Relaxed structures from a DFT study of Li on Ga's site in Ga3AlAs4 (P-43m)

They can include metastable forms and reference structures, such as a clean host or a free molecule. Learned potentials proposed many of the starting structures, and made any amorphous part.

A periodic cell (Al6As24Ga17Li, charge -2), relaxed in r2SCAN:
48
Lattice="-5.6712 -5.6712 5.6712 -5.6712 5.6712 5.6712 -5.6712 0 -11.3425" pbc="T T T"
As -7.079 -1.409 -9.923
Ga -8.482 -0.001 -8.441
As -9.928 -1.432 -7.064
As -7.051 1.415 -7.109
Al -5.727 -0.003 -5.677
Ga -8.481 2.766 -5.704
Ga -8.53 -2.906 -5.639
As -4.253 1.409 -4.267
As -9.96 -4.252 -4.23
As -12.733 -1.426 -4.248
As -7.104 -1.431 -4.236
As -9.925 1.411 -4.25
Li -11.339 -2.822 -2.836
Ga -5.691 -2.83 -2.817
Ga -8.532 -0.02 -2.787
Ga -2.836 0.009 -2.836
Ga -11.341 2.82 -2.835
As -7.114 -4.257 -1.418
As -15.578 -1.43 -1.434
As -9.946 -1.424 -1.424
As -4.259 -1.408 -1.405
As -12.757 1.41 -1.421
As -7.071 1.43 -1.421
As -9.929 4.263 -1.42
Ga -8.534 -2.782 -0.019
Al -16.954 -0.001 0.008
Al -11.301 -0.012 -0.019
Al -5.666 0.02 0.019
Ga -8.512 2.842 -0.01
As -12.752 -1.432 1.392
As -7.082 -1.414 1.432
As -9.937 1.439 1.428
As -4.222 1.414 1.418
As -7.08 4.263 1.407
Ga -11.337 -2.827 2.812
Ga -14.198 0 2.768
Ga -8.504 0.022 2.836
Ga -5.647 2.841 2.816
Ga -5.672 -2.83 2.859
As -9.926 -1.411 4.241
As -7.072 1.439 4.244
As -7.086 -4.263 4.267
Ga -8.475 -2.782 5.688
Al -11.345 0.018 5.655
Al -5.707 -0.013 5.691
Ga -8.497 2.842 5.681
As -9.937 1.429 7.092
Ga -8.478 -0.023 8.456

A periodic cell (Al6As24Ga17Li, atomic moments summing to 1.1 μB), relaxed in r2SCAN with forces of up to 0.10 eV/Å left:
48
Lattice="-5.6712 -5.6712 5.6712 -5.6712 5.6712 5.6712 -5.6712 0 -11.3425" pbc="T T T"
As -7.079 -1.399 -9.92
Ga -8.482 0.011 -8.47
As -9.914 -1.437 -7.085
As -7.105 1.446 -7.078
As -9.928 4.244 -7.075
Ga -8.499 -2.884 -5.673
Al -11.317 -0.008 -5.675
Al -5.696 0.019 -5.692
Ga -8.513 2.797 -5.67
Al -11.307 -5.647 -5.648
As -9.916 -4.214 -4.251
As -7.082 -1.432 -4.27
As -4.252 1.401 -4.252
As -9.937 1.415 -4.235
Ga -8.488 -0.008 -2.855
Ga -5.668 2.828 -2.852
Li -11.342 -2.817 -2.833
Ga -5.681 -2.837 -2.827
Ga -2.832 -0.013 -2.835
Ga -11.341 2.847 -2.835
As -4.253 -1.426 -1.414
As -12.744 1.414 -1.438
As -7.08 1.419 -1.418
As -9.927 4.272 -1.424
As -9.842 -1.354 -1.338
Ga -8.494 -2.864 0.01
Al -11.361 -0.003 0.007
Al -5.667 -0.004 0.002
Ga -8.514 2.841 -0.018
As -12.767 -1.433 1.415
As -7.082 -1.416 1.428
As -9.922 1.423 1.418
As -4.251 1.399 1.421
As -7.084 4.244 1.417
Ga -5.67 -2.842 2.849
Ga -14.2 0.016 2.793
Ga -8.506 0.002 2.835
Ga -5.656 2.834 2.829
As -9.931 -1.417 4.244
As -12.758 1.399 4.249
As -7.083 -4.269 4.253
As -7.085 1.42 4.256
Ga -8.515 -2.863 5.658
Al -11.344 -0.003 5.67
Ga -8.493 2.841 5.686
As -7.167 -1.361 7.016
As -9.929 1.422 7.087
Ga -8.521 -0.005 8.517

A periodic cell (Al6As24Ga17Li, charge +2), relaxed in r2SCAN with forces of up to 0.11 eV/Å left:
48
Lattice="-5.6712 -5.6712 5.6712 -5.6712 5.6712 5.6712 -5.6712 0 -11.3425" pbc="T T T"
As -7.1 1.448 -7.124
Ga -8.571 -2.817 -5.784
Ga -8.622 2.869 -5.746
Al -5.728 -0.041 -5.616
As -9.945 -4.247 -4.275
As -7.183 -1.426 -4.296
As -10.073 1.395 -4.321
As -11.489 -2.684 -3.01
Ga -5.699 -2.793 -2.885
Ga -8.577 0.05 -2.915
Ga -11.417 2.893 -2.904
Ga -5.713 2.854 -2.855
Ga -2.866 0.103 -2.815
As -12.837 1.386 -1.575
As -7.132 -4.205 -1.469
Li -9.913 -4.15 -1.496
As -4.319 -1.332 -1.467
As -7.171 1.463 -1.46
As -9.98 4.292 -1.464
As -9.949 -1.409 -1.449
Al -11.441 0.037 -0.085
Al -5.663 0.137 -0.047
Ga -8.556 2.903 -0.018
Ga -8.417 -2.734 0.068
As -12.797 -1.44 1.322
As -10.007 1.452 1.325
As -9.949 -4.195 1.38
As -1.492 -1.366 1.364
As -7.06 -1.282 1.42
As -4.223 1.607 1.36
As -7.152 4.317 1.424
Ga -2.913 0.08 2.748
Ga -5.707 -2.812 2.823
Ga -14.126 -0.067 2.765
Ga -8.624 0.052 2.775
Ga -5.731 2.858 2.814
As -9.999 -1.351 4.212
As -4.342 -1.353 4.232
As -7.222 1.47 4.198
As -7.169 -4.064 4.323
Al -5.768 -5.602 5.613
Al -11.432 0.027 5.622
Al -5.909 -0.009 5.611
Ga -8.594 2.916 5.61
Ga -8.405 -2.379 5.818
As -10.025 1.487 6.98
Ga -8.592 -0.028 8.244
As -9.981 -1.355 9.843

A periodic cell (Al6As24Ga17Li, charge +4), relaxed in r2SCAN:
48
Lattice="-5.6712 -5.6712 5.6712 -5.6712 5.6712 5.6712 -5.6712 0 -11.3425" pbc="T T T"
As -7.086 1.478 -7.142
Ga -8.542 -2.762 -5.684
Ga -8.534 2.905 -5.716
Al -5.725 -0.031 -5.624
As -9.97 -4.203 -4.257
As -7.147 -1.398 -4.257
As -9.953 1.483 -4.257
As -11.525 -2.64 -3.027
Ga -5.69 -2.809 -2.873
Ga -8.538 0.03 -2.881
Ga -2.896 0.019 -2.888
Ga -5.751 2.849 -2.889
Ga -11.4 2.938 -2.894
As -7.114 -4.213 -1.455
Li -9.953 -4.13 -1.52
As -9.973 -1.413 -1.467
As -4.31 -1.364 -1.458
As -7.159 1.455 -1.457
As -9.971 4.304 -1.454
As -12.771 1.488 -1.448
Al -5.721 0.056 -0.06
Al -11.398 0.032 -0.045
Al -0.096 0.056 0
Ga -8.564 2.866 -0.044
Ga -8.452 -2.78 0.052
As -12.784 -1.391 1.344
As -9.966 -4.204 1.381
As -1.481 -1.377 1.366
As -7.126 -1.312 1.397
As -9.98 1.45 1.351
As -4.329 1.473 1.426
As -7.17 4.292 1.365
Ga -2.844 0.057 2.749
Ga -5.742 -2.745 2.772
Ga -14.133 -0.044 2.79
Ga -8.584 0.052 2.77
Ga -5.778 2.92 2.782
As -7.102 -4.206 4.186
As -4.262 -1.385 4.19
As -10.018 -1.34 4.176
As -7.205 1.483 4.203
As -4.341 4.287 4.25
Al -5.451 0.334 5.349
Ga -8.835 -3.044 5.352
Ga -8.571 2.921 5.63
Al -11.426 0.015 5.652
As -10.012 1.497 7.002
Ga -8.858 0.349 8.74

A periodic cell (Al6As24Ga17Li, charge -1, atomic moments summing to 0.6 μB), relaxed in r2SCAN with forces of up to 0.13 eV/Å left:
48
Lattice="-5.6712 -5.6712 5.6712 -5.6712 5.6712 5.6712 -5.6712 0 -11.3425" pbc="T T T"
As -7.082 -1.411 -9.923
Ga -8.477 -0.009 -8.441
As -9.936 -1.435 -7.075
As -7.052 1.421 -7.112
As -9.903 4.238 -7.088
Al -5.724 -0.007 -5.685
Ga -8.473 2.762 -5.697
Ga -8.541 -2.908 -5.649
As -7.105 -1.441 -4.255
As -9.924 1.421 -4.251
As -4.259 1.397 -4.263
As -9.957 -4.242 -4.22
Li -11.342 -2.821 -2.831
Ga -5.696 -2.83 -2.817
Ga -8.503 -0.004 -2.836
Ga -2.832 -0.003 -2.834
Ga -11.342 2.827 -2.835
As -9.903 -1.352 -1.386
As -4.257 -1.417 -1.412
As -12.763 1.422 -1.424
As -7.071 1.429 -1.418
As -9.929 4.26 -1.42
Ga -8.532 -2.837 -0.022
Al -16.957 -0.003 0.019
Al -11.343 0.011 0.004
Al -5.662 0.009 0.01
Ga -8.514 2.839 -0.014
As -12.751 -1.439 1.404
As -7.095 -1.411 1.418
As -9.934 1.44 1.43
As -4.229 1.403 1.426
As -7.08 4.254 1.412
Ga -11.323 -2.832 2.821
Ga -5.684 -2.835 2.85
Ga -14.205 -0.011 2.768
Ga -8.505 0.018 2.836
Ga -5.641 2.844 2.816
As -12.778 1.399 4.243
As -7.074 1.442 4.237
As -7.079 -4.27 4.267
As -9.917 -1.412 4.253
Ga -8.47 -2.824 5.696
Al -11.347 0.007 5.662
Al -5.68 0.009 5.67
Ga -8.495 2.838 5.68
As -7.089 -1.362 7.074
As -9.94 1.431 7.087
Ga -8.504 -0.005 8.491

A periodic cell (Al6As24Ga17Li, charge +1, atomic moments summing to 0.5 μB), relaxed in r2SCAN with forces of up to 0.20 eV/Å left:
48
Lattice="-5.6712 -5.6712 5.6712 -5.6712 5.6712 5.6712 -5.6712 0 -11.3425" pbc="T T T"
As -7.116 1.478 -7.127
Ga -8.582 -2.808 -5.796
Ga -8.679 2.838 -5.72
Al -5.738 -0.029 -5.632
As -9.991 -4.193 -4.268
As -7.192 -1.411 -4.298
As -10.145 1.314 -4.346
As -11.564 -2.569 -2.995
Ga -5.705 -2.771 -2.878
Ga -8.595 0.064 -2.916
Ga -11.439 2.849 -2.903
Ga -2.851 0.091 -2.818
As -12.876 1.371 -1.561
As -7.138 -4.203 -1.469
Li -9.942 -4.107 -1.518
As -7.165 1.466 -1.463
As -9.995 4.289 -1.479
As -9.965 -1.38 -1.431
As -4.306 -1.337 -1.449
Al -11.464 0.062 -0.067
Al -5.628 0.171 -0.033
Ga -8.556 2.914 -0.027
Ga -8.417 -2.726 0.066
As -12.821 -1.447 1.328
As -10.01 1.47 1.33
As -4.155 1.678 1.334
As -9.949 -4.198 1.38
As -1.491 -1.374 1.366
As -7.042 -1.276 1.415
As -7.139 4.31 1.416
Ga -14.158 -0.042 2.746
Ga -2.905 0.093 2.727
Ga -11.375 -2.8 2.824
Ga -5.67 -2.835 2.799
Ga -8.613 0.071 2.771
Ga -5.712 2.852 2.829
As -9.972 -1.341 4.217
As -4.325 -1.338 4.196
As -7.186 1.438 4.208
As -7.161 -4.071 4.295
Al -5.786 -5.593 5.628
Al -6.016 -0.214 5.617
Al -11.41 0.038 5.626
Ga -8.583 2.873 5.621
Ga -8.238 -2.25 5.798
As -9.97 1.425 7.02
Ga -8.506 -0.216 8.233
As -10.009 -1.346 9.892

A periodic cell (Al6As24Ga17Li, charge +3, atomic moments summing to 0.4 μB), relaxed in r2SCAN with forces of up to 0.10 eV/Å left:
48
Lattice="-5.6712 -5.6712 5.6712 -5.6712 5.6712 5.6712 -5.6712 0 -11.3425" pbc="T T T"
As -7.104 1.469 -7.143
Ga -8.559 -2.777 -5.717
Ga -8.562 2.892 -5.725
Al -5.738 -0.028 -5.628
As -9.971 -4.215 -4.273
As -7.164 -1.403 -4.268
As -9.989 1.454 -4.286
As -11.535 -2.636 -3.037
Ga -5.696 -2.802 -2.877
Ga -8.551 0.046 -2.889
Ga -2.891 0.039 -2.878
Ga -11.398 2.921 -2.901
Ga -5.736 2.854 -2.875
As -7.124 -4.207 -1.459
Li -9.955 -4.123 -1.526
As -9.962 -1.398 -1.461
As -4.313 -1.355 -1.464
As -12.781 1.473 -1.471
As -7.161 1.461 -1.458
As -9.976 4.307 -1.459
Al -11.402 0.039 -0.052
Al -5.7 0.082 -0.059
Al -0.094 0.054 -0.027
Ga -8.561 2.883 -0.038
Ga -8.45 -2.756 0.055
As -12.788 -1.401 1.334
As -9.983 1.454 1.349
As -9.967 -4.201 1.375
As -1.484 -1.376 1.366
As -7.1 -1.305 1.405
As -4.293 1.503 1.397
As -7.156 4.295 1.38
Ga -5.726 -2.775 2.792
Ga -14.137 -0.042 2.774
Ga -8.588 0.053 2.78
Ga -2.877 0.055 2.755
Ga -5.75 2.889 2.788
As -7.127 -4.185 4.209
As -10.004 -1.35 4.188
As -4.294 -1.375 4.206
As -7.196 1.479 4.199
As -4.332 4.289 4.227
Ga -8.64 -2.822 5.531
Al -5.648 0.166 5.492
Al -11.423 0.017 5.636
Ga -8.572 2.915 5.615
As -10.014 1.497 6.989
Ga -8.764 0.245 8.605

A periodic cell (Al12As48Ga35Li, atomic moments summing to 1.2 μB), relaxed in r2SCAN:
96
Lattice="5.6712 11.3425 5.6712 5.6712 5.6712 -11.3425 -5.6712 11.3425 -5.6712" pbc="T T T"
Ga 2.828 11.353 -14.176
Ga -0.003 14.198 -14.182
As 1.417 15.619 -12.766
As 4.25 18.429 -12.758
Ga 2.825 14.19 -11.356
Ga 2.862 8.577 -11.318
Al 5.614 11.328 -11.323
Al -0.002 11.353 -11.349
Al -0.031 17.024 -11.346
Ga 2.832 19.881 -11.349
As 4.291 9.901 -9.884
As 7.079 12.748 -9.926
As 1.405 12.777 -9.931
As -1.431 15.593 -9.908
As 4.254 15.598 -9.926
As 1.417 18.434 -9.935
As 4.269 21.274 -9.912
Ga 2.853 11.336 -8.572
Ga 2.845 5.702 -8.482
Ga 0.012 8.513 -8.505
Li 5.67 8.486 -8.501
Ga 8.491 11.333 -8.488
Ga -2.833 11.351 -8.514
Ga -0.002 14.191 -8.51
Ga 5.67 14.171 -8.506
Ga 2.834 17.023 -8.514
Ga 5.676 19.852 -8.503
Ga 2.833 22.691 -8.511
As 4.242 7.079 -7.058
As 1.434 9.935 -7.101
As 7.108 9.929 -7.071
As 4.254 12.747 -7.096
As -1.409 12.757 -7.098
As 1.42 15.603 -7.09
As 7.088 15.604 -7.091
As 4.26 18.43 -7.085
As 9.927 18.443 -7.068
As 1.413 21.268 -7.094
As 7.083 21.274 -7.091
As 4.253 24.114 -7.091
Ga 2.83 2.843 -5.672
Al -0.007 5.674 -5.666
Ga -2.833 8.512 -5.677
Ga 2.835 8.488 -5.682
Al 0.009 11.343 -5.683
Al 5.687 11.329 -5.688
Al -5.64 11.365 -5.661
Ga -2.848 14.156 -5.668
Ga 2.841 14.173 -5.681
Ga 8.508 14.19 -5.67
Al -0.005 17.011 -5.67
Al 5.681 17.022 -5.664
Ga 2.841 19.856 -5.673
As -1.4 9.919 -4.264
As 4.248 9.927 -4.264
As -4.239 12.761 -4.26
As 1.417 12.763 -4.262
As 7.085 12.77 -4.255
As -1.428 15.599 -4.259
As 4.253 15.599 -4.258
As 9.924 15.618 -4.254
As 1.42 18.43 -4.265
As 7.102 18.445 -4.261
As 4.259 21.272 -4.257
As 1.402 7.086 -4.246
Ga -2.842 11.363 -2.878
Ga 0 2.841 -2.823
Ga 2.824 5.678 -2.827
Ga -0.002 8.517 -2.834
Ga 5.666 8.507 -2.848
Ga 2.837 11.344 -2.842
Ga -0.013 14.177 -2.841
Ga 5.663 14.181 -2.83
Ga 2.834 17.016 -2.833
Ga 0.006 19.854 -2.845
As 1.407 4.261 -1.401
As -1.417 7.099 -1.421
As 4.253 7.091 -1.413
As 1.418 9.931 -1.415
As 4.249 12.757 -1.412
As 1.412 15.595 -1.424
As 7.077 15.597 -1.418
As -1.409 18.442 -1.417
As 4.258 18.432 -1.424
As 1.42 21.267 -1.431
Ga 2.826 8.5 0.006
Al -0.003 11.348 -0.002
Al 5.671 11.339 -0.002
Ga 2.834 14.184 0.003
Al 0.001 17.016 -0.004
As 4.249 9.928 1.417
As 1.419 12.759 1.419
As 7.077 12.763 1.415
As 4.249 15.6 1.424
As 1.413 18.443 1.413
Ga 2.847 11.355 2.848

A periodic cell (Al12As48Ga35Li, charge -1, atomic moments summing to 0.6 μB), relaxed in r2SCAN:
96
Lattice="5.6712 11.3425 5.6712 5.6712 5.6712 -11.3425 -5.6712 11.3425 -5.6712" pbc="T T T"
Ga 2.835 11.343 -14.172
Ga 0.001 14.187 -14.176
As 1.42 15.604 -12.763
As 4.239 18.423 -12.758
Ga 2.828 14.177 -11.35
Ga 2.81 19.903 -11.37
Ga 2.865 8.561 -11.317
Al 5.621 11.319 -11.316
Al -0.038 17.009 -11.349
Al 5.67 22.68 -11.34
As 4.287 9.89 -9.895
As 7.082 12.736 -9.923
As 1.41 12.76 -9.928
As -1.425 15.575 -9.907
As 4.254 15.589 -9.927
As 1.415 18.427 -9.949
As 4.261 21.259 -9.921
As 7.085 24.098 -9.926
Ga 2.866 11.322 -8.566
Ga 2.848 5.675 -8.465
Ga 0.022 8.496 -8.511
Li 5.674 8.464 -8.504
Ga -2.828 11.334 -8.507
Ga -0.002 14.167 -8.504
Ga 5.672 14.161 -8.505
Ga 2.828 17.017 -8.52
Ga 8.516 17.019 -8.492
Ga -0.002 19.834 -8.522
Ga 5.673 19.848 -8.505
Ga 2.837 22.683 -8.513
Ga 8.481 11.322 -8.45
As 4.253 7.058 -7.082
As 1.441 9.918 -7.102
As 7.058 9.898 -7.118
As -1.408 12.744 -7.085
As 4.261 12.733 -7.092
As 1.42 15.59 -7.093
As 7.089 15.589 -7.09
As 4.258 18.418 -7.09
As 9.929 18.426 -7.067
As 1.415 21.258 -7.097
As 7.084 21.26 -7.095
As 4.257 24.096 -7.09
Ga 2.859 8.47 -5.694
Al -5.631 11.338 -5.662
Al 0.016 11.323 -5.681
Al 5.726 11.319 -5.693
Ga 2.847 14.162 -5.683
Ga 8.518 14.176 -5.663
Al -0.012 16.989 -5.668
Al 5.684 17.011 -5.664
Ga 2.837 19.838 -5.675
Al 5.675 22.68 -5.674
Ga 2.834 25.51 -5.67
Ga -2.856 14.138 -5.648
As 1.416 7.073 -4.252
As -1.398 9.905 -4.263
As 4.261 9.918 -4.273
As -4.256 12.733 -4.261
As 1.419 12.754 -4.261
As 7.082 12.765 -4.25
As 4.256 15.589 -4.258
As 9.923 15.603 -4.254
As 1.415 18.413 -4.267
As 7.108 18.423 -4.261
As 4.26 21.256 -4.258
As -1.438 15.591 -4.248
Ga -2.845 11.348 -2.88
Ga 0.001 2.825 -2.819
Ga 2.825 5.656 -2.825
Ga 0.003 8.497 -2.841
Ga 2.838 11.323 -2.848
Ga -0.017 14.164 -2.838
Ga 5.665 14.166 -2.826
Ga 2.836 17.004 -2.835
Ga 0.008 19.837 -2.841
As 1.408 4.245 -1.396
As -1.411 7.088 -1.419
As 4.253 7.078 -1.413
As 1.416 9.915 -1.417
As 4.247 12.739 -1.415
As 1.411 15.587 -1.423
As 7.072 15.577 -1.413
As -1.406 18.432 -1.419
As 4.263 18.419 -1.422
As 1.424 21.248 -1.435
Ga 2.827 8.489 0.011
Al -0.009 11.34 -0.008
Al 5.672 11.326 0.001
Ga 2.832 14.168 -0.001
Al 5.669 17.001 0.007
Ga 2.841 19.837 -0.002
As 4.249 9.918 1.42
As 1.414 12.749 1.415
As 7.082 12.748 1.417
As 4.249 15.585 1.423

A periodic cell (Al12As48Ga35Li, charge -2), relaxed in r2SCAN:
96
Lattice="5.6712 11.3425 5.6712 5.6712 5.6712 -11.3425 -5.6712 11.3425 -5.6712" pbc="T T T"
As 1.4 18.437 -15.586
Ga 2.831 11.345 -14.172
Ga 0.002 14.199 -14.178
Ga 2.811 22.659 -14.124
As 1.414 15.622 -12.76
As 4.23 18.426 -12.763
Ga 2.818 14.179 -11.36
Al -0.06 17.024 -11.359
Al 5.654 17.016 -11.355
Ga 2.809 19.904 -11.369
Ga 2.861 8.559 -11.317
Al 0.004 11.346 -11.347
Al 5.616 11.318 -11.324
Al 5.668 22.693 -11.342
As 1.412 18.427 -9.951
As 4.28 9.903 -9.911
As 7.081 12.736 -9.924
As 1.413 12.764 -9.929
As -1.417 15.582 -9.907
As 4.25 15.59 -9.933
As 7.083 18.42 -9.928
As 4.264 21.266 -9.922
Ga 2.862 11.31 -8.568
Ga 0.028 8.5 -8.511
Li 5.676 8.494 -8.505
Ga -2.824 11.334 -8.504
Ga 0.001 14.164 -8.512
Ga 5.669 14.162 -8.507
Ga 2.823 17.016 -8.524
Ga 8.516 17.02 -8.492
Ga 5.67 19.852 -8.507
Ga 2.84 22.691 -8.512
Ga 2.86 5.685 -8.445
As 4.274 7.095 -7.099
As 1.445 9.915 -7.09
As 7.065 9.913 -7.102
As 4.256 12.735 -7.094
As -1.399 12.752 -7.094
As 1.418 15.592 -7.091
As 7.09 15.589 -7.085
As 4.253 18.42 -7.091
As 9.929 18.425 -7.063
As 1.414 21.265 -7.094
As 7.077 21.263 -7.094
As 4.256 24.106 -7.089
Ga 2.832 2.837 -5.666
Al -0.002 5.665 -5.659
Ga 2.86 8.439 -5.692
Ga -2.826 8.505 -5.675
Al 0.015 11.321 -5.691
Al 5.723 11.324 -5.689
Al -5.611 11.354 -5.655
Ga 2.845 14.161 -5.685
Ga 8.525 14.183 -5.656
Al -0.016 16.992 -5.673
Al 5.687 17.019 -5.665
Ga 2.838 19.845 -5.675
Ga -2.855 14.11 -5.649
As -1.396 9.916 -4.262
As 4.259 9.919 -4.276
As 1.413 12.753 -4.259
As -1.437 15.592 -4.256
As 4.258 15.594 -4.262
As 9.931 15.62 -4.254
As 1.416 18.412 -4.268
As 7.114 18.421 -4.254
As 4.263 21.261 -4.259
As 1.407 7.082 -4.24
As 7.08 12.772 -4.244
Ga 5.667 8.497 -2.853
Ga 2.838 11.32 -2.851
Ga -2.856 11.356 -2.899
Ga -0.001 2.828 -2.813
Ga 2.816 5.648 -2.828
Ga -0.006 8.497 -2.84
Ga -0.022 14.168 -2.84
Ga 5.665 14.175 -2.822
Ga 2.838 17.005 -2.835
Ga 0.012 19.842 -2.846
As 1.413 4.244 -1.39
As -1.417 7.095 -1.422
As 4.248 7.08 -1.42
As 1.411 9.921 -1.416
As 4.245 12.742 -1.416
As 1.407 15.592 -1.418
As 7.07 15.588 -1.409
As -1.406 18.441 -1.425
As 4.262 18.425 -1.422
As 1.42 21.252 -1.433
Ga 2.82 8.489 0.008
Al 5.672 11.335 0.004
Ga 2.831 14.173 0.001
As 4.249 9.921 1.415
As 7.087 12.753 1.423
As 4.251 15.589 1.424
As 1.416 18.434 1.417

A periodic cell (Al6As24Ga17Li, charge +4), relaxed in HSE06:
48
Lattice="-5.6712 -5.6712 5.6712 -5.6712 5.6712 5.6712 -5.6712 0 -11.3425" pbc="T T T"
As -7.074 1.485 -7.147
Ga -8.547 -2.765 -5.68
Ga -8.528 2.905 -5.718
Al -5.736 -0.033 -5.627
As -7.15 -1.404 -4.254
As -9.948 1.487 -4.254
As -9.977 -4.195 -4.24
As -11.524 -2.642 -3.022
Ga -5.693 -2.815 -2.874
Ga -8.544 0.024 -2.879
Ga -2.898 0.027 -2.884
Ga -5.743 2.844 -2.882
Ga -11.397 2.941 -2.893
As -7.126 -4.21 -1.456
Li -9.951 -4.137 -1.514
As -9.981 -1.428 -1.471
As -4.312 -1.366 -1.465
As -7.161 1.45 -1.46
As -9.973 4.31 -1.451
As -12.762 1.494 -1.441
Al -5.71 0.064 -0.068
Al -11.397 0.024 -0.047
Al -0.086 0.056 0.007
Ga -8.563 2.868 -0.048
Ga -8.455 -2.775 0.056
As -12.774 -1.4 1.347
As -9.984 1.449 1.342
As -9.973 -4.209 1.372
As -1.477 -1.373 1.368
As -7.113 -1.302 1.388
As -4.333 1.471 1.437
As -7.178 4.297 1.367
Ga -5.737 -2.745 2.765
Ga -14.134 -0.046 2.785
Ga -8.585 0.05 2.762
Ga -2.84 0.059 2.756
Ga -5.784 2.923 2.784
As -7.085 -4.212 4.187
As -4.261 -1.387 4.188
As -10.021 -1.329 4.182
As -7.209 1.478 4.202
As -4.342 4.283 4.252
Ga -8.856 -3.072 5.33
Al -5.439 0.346 5.339
Ga -8.568 2.927 5.628
Al -11.438 0.021 5.652
As -10.009 1.494 6.994
Ga -8.868 0.364 8.76

A periodic cell (Al6As24Ga17Li, net moment 2 μB), relaxed in HSE06:
48
Lattice="-5.6712 -5.6712 5.6712 -5.6712 5.6712 5.6712 -5.6712 0 -11.3425" pbc="T T T"
As -7.075 -1.399 -9.914
Ga -8.465 0.02 -8.456
As -9.894 -1.444 -7.087
As -7.059 1.484 -7.12
As -9.941 4.233 -7.055
Ga -8.507 -2.899 -5.658
Al -11.281 -0.002 -5.699
Al -5.712 0.03 -5.712
Ga -8.501 2.773 -5.686
Al -11.3 -5.641 -5.63
As -7.068 -1.44 -4.285
As -4.262 1.385 -4.252
As -9.949 -4.188 -4.224
As -9.936 1.414 -4.24
Ga -8.458 0.005 -2.895
Ga -5.679 -2.836 -2.825
Li -11.331 -2.735 -2.841
Ga -14.225 0.007 -2.783
Ga -2.833 -0.023 -2.836
Ga -11.342 2.841 -2.833
As -4.249 -1.435 -1.406
As -12.746 1.41 -1.43
As -7.075 1.415 -1.421
As -9.935 4.274 -1.426
As -9.769 -1.295 -1.272
Ga -8.467 -2.904 0.032
Al -11.393 0.001 0.032
Al -5.67 -0.013 0.001
Ga -8.521 2.84 -0.026
As -12.787 -1.442 1.415
As -7.08 -1.425 1.429
As -9.922 1.415 1.416
As -4.259 1.38 1.433
As -7.088 4.233 1.409
Ga -11.339 -2.839 2.809
Ga -14.216 0.021 2.785
Ga -8.505 -0.004 2.835
Ga -5.658 2.834 2.829
Ga -5.672 -2.839 2.862
As -9.932 -1.425 4.241
As -12.751 1.381 4.241
As -7.078 -4.285 4.252
As -7.086 1.41 4.26
Ga -8.545 -2.904 5.638
Al -11.341 -0.014 5.673
Ga -8.488 2.84 5.696
As -7.241 -1.3 6.947
As -9.936 1.418 7.091

A periodic cell (Al6As24Ga17Li, charge -1, net moment 1 μB), relaxed in HSE06 with forces of up to 0.12 eV/Å left:
48
Lattice="-5.6712 -5.6712 5.6712 -5.6712 5.6712 5.6712 -5.6712 0 -11.3425" pbc="T T T"
As -7.083 -1.396 -9.926
Ga -8.485 0.001 -8.442
As -7.054 1.415 -7.091
Ga -8.547 -2.906 -5.656
Al -5.732 -0.014 -5.684
Ga -8.496 2.766 -5.712
As -7.096 -1.46 -4.262
As -9.955 1.422 -4.27
As -4.266 1.38 -4.261
As -9.949 -4.235 -4.209
As -12.716 -1.395 -4.221
Ga -8.48 0.03 -2.897
Li -11.344 -2.852 -2.809
Ga -5.689 -2.838 -2.814
Ga -2.824 0.002 -2.825
Ga -11.346 2.841 -2.839
As -4.257 -1.417 -1.412
As -12.778 1.425 -1.446
As -7.072 1.428 -1.427
As -9.932 4.269 -1.423
As -9.808 -1.28 -1.307
Ga -8.498 -2.888 0.004
Al -16.952 0.01 0.021
Al -11.408 0.024 0.011
Al -5.66 0.014 0.006
Ga -8.517 2.846 -0.021
As -12.765 -1.461 1.399
As -7.093 -1.412 1.414
As -9.935 1.426 1.411
As -4.223 1.405 1.418
As -7.085 4.254 1.406
Ga -11.311 -2.824 2.819
Ga -14.202 -0.013 2.762
Ga -8.511 0.012 2.833
Ga -5.645 2.84 2.814
Ga -5.682 -2.839 2.856
As -12.771 1.376 4.235
As -7.083 1.442 4.229
As -7.083 -4.263 4.281
As -9.913 -1.417 4.256
As -4.275 -1.431 4.275
Ga -8.455 -2.791 5.717
Al -11.339 0.002 5.664
Al -5.721 -0.006 5.67
Ga -8.498 2.842 5.681
As -9.947 1.434 7.085
Ga -8.505 -0.011 8.455
As -9.91 -1.426 9.911

A periodic cell (Al6As24Ga17Li, charge -2), relaxed in HSE06:
48
Lattice="-5.6712 -5.6712 5.6712 -5.6712 5.6712 5.6712 -5.6712 0 -11.3425" pbc="T T T"
As -7.079 -1.409 -9.923
Ga -8.482 -0.001 -8.441
As -9.928 -1.432 -7.064
As -7.051 1.415 -7.109
Al -5.727 -0.003 -5.677
Ga -8.481 2.766 -5.704
Ga -8.53 -2.906 -5.639
As -4.253 1.409 -4.267
As -9.96 -4.252 -4.23
As -12.733 -1.426 -4.248
As -7.104 -1.431 -4.236
As -9.925 1.411 -4.25
Li -11.339 -2.822 -2.836
Ga -5.691 -2.83 -2.817
Ga -8.532 -0.02 -2.787
Ga -2.836 0.009 -2.836
Ga -11.341 2.82 -2.835
As -7.114 -4.257 -1.418
As -15.578 -1.43 -1.434
As -9.946 -1.424 -1.424
As -4.259 -1.408 -1.405
As -12.757 1.41 -1.421
As -7.071 1.43 -1.421
As -9.929 4.263 -1.42
Ga -8.534 -2.782 -0.019
Al -16.954 -0.001 0.008
Al -11.301 -0.012 -0.019
Al -5.666 0.02 0.019
Ga -8.512 2.842 -0.01
As -12.752 -1.432 1.392
As -7.082 -1.414 1.432
As -9.937 1.439 1.428
As -4.222 1.414 1.418
As -7.08 4.263 1.407
Ga -11.337 -2.827 2.812
Ga -14.198 0 2.768
Ga -8.504 0.022 2.836
Ga -5.647 2.841 2.816
Ga -5.672 -2.83 2.859
As -9.926 -1.411 4.241
As -7.072 1.439 4.244
As -7.086 -4.263 4.267
Ga -8.475 -2.782 5.688
Al -11.345 0.018 5.655
Al -5.707 -0.013 5.691
Ga -8.497 2.842 5.681
As -9.937 1.429 7.092
Ga -8.478 -0.023 8.456
